First-principles data

Compound & Symmetry & Functional & Remark & Result \\
\hline
Y$_5$Ag$_2$Si$_2$ & Cmce & r²SCAN & - & reflectance (450 nm) 46 %; reflectance (550 nm) 45 %; reflectance (633 nm) 50 %; reflectance (650 nm) 50 % \\
Ni$_8$PdP$_2$ & P$\bar{1}$ & r²SCAN & - & reflectance (450 nm) 50 %; reflectance (550 nm) 57 %; reflectance (633 nm) 59 %; reflectance (650 nm) 60 % \\
La$_5$PdIn$_2$ & Pbam & r²SCAN & metallic, and in good metals electrons carry most of the heat & bulk over shear modulus 2.78; longitudinal sound speed 2.79 km/s; transverse sound speed 1.38 km/s; mean sound speed 1.55 km/s; Debye temperature 145 K; minimum lattice thermal conductivity 0.31 W/(m K) \\
CsThSe$_2$Cl & P2$_1$/m & r²SCAN+rVV10 & - & distance to the next valence band 0.10 eV \\
ScAgSn & P$\bar{6}$2m & r²SCAN & - & unscreened plasma energy of free electrons 1.57 eV; least unscreened plasma energy over polarisations 1.30 eV; lowest plasmon 13.01 eV; sunlight absorbed by an opaque piece 48 %; daylight through a 10 nm film 23 %; width of hyperbolic range 0.00 eV \\
C$_6$H$_5$Cl$_3$KNO$_5$Ru & P$\bar{1}$ & r²SCAN+rVV10 & - & electrons per atom (filled shells, K 3p) 6.0; band centre from the valence band top (filled shells, K 3p) -12.06 eV; electrons per atom (filled shells, Ru 4d) 6.2; band centre from the valence band top (filled shells, Ru 4d) -2.85 eV; electrons per atom (filled shells, C 2p) 2.4; band centre from the valence band top (filled shells, C 2p) -5.85 eV \\
CaBiTaO5 & Pbca & r²SCAN & - & quadrupole coupling size (Bi) 569 MHz; highest NQR line (Bi) 93.0 MHz; field gradient Vzz (Ta) -20.3 ×10²¹ V/m²; field gradient's asymmetry (Ta) 0.64; quadrupole coupling size (Ta) 1560 MHz; highest NQR line (Ta) 320 MHz \\
Nb4C3P & P63/mmc & r²SCAN & - & resistivity times mean free path along worst axis 22.1 ×10⁻¹⁶ Ω m² \\
InTa3Se6 & P63/mcm & HSE & - & computed band gap 0.00 eV \\
CuGa$_2$ & Fm$\bar{3}$m & r²SCAN & - & states at the Fermi level per eV per atom of its element (Cu 3d) 0.089; states at the Fermi level per eV per atom of its element (Ga 4s) 0.082; states at the Fermi level per eV per atom of its element (Ga 4p) 0.28 \\
B2 ScCu & - & r²SCAN & - & states at the Fermi level 0.62 per eV per atom \\
ZrRhIr2 & P4/mmm & r²SCAN & - & width of hyperbolic range 0.00 eV; mean interband ε2 from 800 to 2500 nm 39 \\
TiCuSi$_2$ & P4/nmm & r²SCAN & - & permittivity at 633 nm (ε1) 1.8; permittivity at 633 nm (ε2) 26 \\
TlHgGaF6 & P312 & r²SCAN & - & electron mass (in the ab plane) 0.74 m_e; electron mass (along c) 0.86 m_e \\
Pr6Fe13Sn & I4/mcm & r²SCAN & - & volume 19.8 Å³/atom \\
Hf$_2$ON$_2$ & P1 & r²SCAN + SOC & - & valence spin splitting 0.00 meV; valence spin splitting coefficient α 0.11 eV Å; conduction spin splitting 0.00 meV; conduction spin splitting coefficient α 0.05 eV Å \\
Ti$_3$VMo$_4$ & Immm & r²SCAN & - & reflectance (450 nm) 56 %; reflectance (550 nm) 60 %; reflectance (633 nm) 62 %; reflectance (650 nm) 62 % \\
SrCuSeF & P4/nmm & r²SCAN & - & bulk modulus 66 GPa \\
CaMg14ZnO16 & P4/mmm & HSE & - & computed band gap 5.58 eV \\
Tb(SO4)F·H2O & P21/c & HSE & 4f levels left out & computed least direct gap 8.06 eV \\
PtSi$_{64}$ & P$\bar{4}$3m & r²SCAN shifted to the HSE06 gap & - & refractive index at long wavelengths 3.45; electronic permittivity 11.9; refractive index at 589 nm 3.99; onset of direct absorption at 1 per μm 1.67 eV; computed onset above band gap 0.95 eV; onset of direct absorption at 10 per μm 2.73 eV \\
Cs$_2$Te$_5$ & Cmcm & r²SCAN+rVV10 shifted to the HSE06 gap & - & computed onset above band gap 0.44 eV; onset of direct absorption at 10 per μm 1.52 eV; efficiency of an ideal solar cell 0.5 μm thick by direct absorption 21.4 % \\
Ti$_6$MoIr$_5$ & Cmmm & r²SCAN & - & mean Bader basin volume (Ti) 9.0 Å³; mean Bader basin volume (Mo) 17.8 Å³; mean Bader basin volume (Ir) 21.4 Å³ \\
Na3La2PaSe6 & C2/m & r²SCAN+rVV10 & - & nearest neighbours (Pa–Se) 2.92 Å; nearest neighbours (Na–Se) 3.00 Å; nearest neighbours (La–Se) 3.01 Å \\